First-principles data

compound  symmetry  case  theory  remark  density of states within about 0.4 eV of the Fermi level [states/eV per atom]
ordered Hf0.5Ti0.5Se1.5Te0.5  P21/m  indium atom occupying a titanium lattice site, 1-in-4 replacement  r2SCAN+D3(BJ)  doubtful: the average over energy may be far from the value at the Fermi level itself, and can even change the other way  0.257
Sc2AsSe  P63/mmc  tungsten atom occupying a scandium lattice site, 1-in-16 replacement  LDA  -  0.417
strontium nickel aluminum germanide Sr3NiAl3Ge2  P31m  neutral vacant germanium site, calculated in a cell of 27 atoms  r2SCAN+SOC  -  0.399
Ba-Ag compound Ba5Ag3  P63/mcm  -  AM05  -  0.877
Fe5Al2Si  Fmmm  neutral Si-on-Fe antisite (14-fold site), 32-atom cell  LDA  doubtful: the average over energy may be far from the value at the Fermi level itself, and can even change the other way  0.879
Ta-Ir compound TaIr  Pmma  vanadium atom occupying an iridium lattice site (site 2 of 2), 16.7% V doping  r2SCAN  -  0.673
Zr6GaAl  P-6m2  neutral Al-on-Ga antisite, 48-atom cell  LDA  -  0.917
NiAs-type AuSn  -  -  LDA  -  0.340
ZrTi4VN6  P1  neutral Ti vacancy (site 3 of 4), 36-atom cell  r2SCAN+SOC  -  0.397
calcium indium silicide Ca5InSi2  Fmmm  -  r2SCAN  doubtful: the average over energy may be far from the value at the Fermi level itself, and can even change the other way  0.564
SnSbAs2  R3m  aluminum atom occupying a tin lattice site, 1-in-7 replacement  r2SCAN+SOC  -  0.364
tantalum niobium oxide TaNb2O6  P42/mnm  -  r2SCAN  -  0.285
Ti4GeC2P  P-6m2  -  PBEsol  -  0.417
Hf2RuGe2  P4/mbm  -  PBEsol  -  0.396
Mg-Ni-Cu compound MgNi2Cu3  P6/mmm  zinc atom occupying a magnesium lattice site, 1-in-6 replacement  SCAN  -  0.674
ordered Ta0.5Nb0.5MoP2  P3m1  chlorine atom occupying a phosphorus lattice site (site 3 of 8), 4.17% Cl doping  N12-SX  -  0.365